First-principles data

When a neutral Rh vacancy defect in ZrRhAs (space group P31m) (27-site supercell, all Δμ = 0 relative to the elemental phases) is calculated with PBEsol, the E$_{form}$ is 1.50 eV.
When a neutral Hf vacancy defect in HfTi$_{3}$CrC$_{5}$ (space group R3m) (40-site supercell, all Δμ = 0 relative to the elemental phases) is calculated with PET-OMat-S (machine-learned potential), the E$_{form}$ is 7.99 eV.